Computed values

We ran LAK on r2SCAN geometries on an O atom (bonded to 1 In, 1 Ga and 2 Zn at 1.87 to 2.18 Å) in am-InGaZnO4 (defect-free, melt-quenched sample 5) (remark: such values missed their lab check; a learned potential made the glass) and found that its ¹⁷O quadrupolar coupling constant C_Q is -1.69 MHz.

We ran HSE06 on r2SCAN geometries on an O atom (bonded to 4 In; 3.94 Å from the defect) at an O vacancy (charge 0; the missing O was bonded to 1 In and 2 Ga; nearest metals Ga at 1.5 Å, In at 1.9 Å, Ga at 2.4 Å, Ga at 2.7 Å and Ga at 3.5 Å) in amorphous indium-gallium oxide (3:1 In:Ga) (remark: such values missed their lab check; a learned potential made the glass) and found that its ¹⁷O quadrupolar coupling constant C_Q is 3.59 MHz.

When an O atom (bonded to 1 In and 2 Ga at 1.84 to 2.15 Å) in amorphous In-Ga-Zn oxide (In:Ga:Zn = 2:1:1) (defect-free, quenched sample 6) is calculated with r²SCAN (remark: such values missed their lab check; a learned potential made the glass), the ¹⁷O quadrupolar coupling constant C_Q is 4.98 MHz and the EFG tensor asymmetry is 0.23.